Q: What does GGA-PBEsol give for a (010) slab of CaLaAgTe3 (P2_1/m, no. 11) (slab thickness = 8.7 Å)?
A: The electron affinity is 3.74 eV.